Simulation summary

Crystal	Space group	System	Functional	Lattice thermal conductivity in 100 nm grains [W/(m K)]	Isochoric heat capacity [MJ/(m³ K)]	Heat capacity weighted anharmonic linewidth percent of frequency	Cubic forces at classical thermal displacements percent of harmonic
quadruple perovskite Fe4Cu3YO12	No. 204	at 300 K	r²SCAN+U	3.6	3.17	2.9	14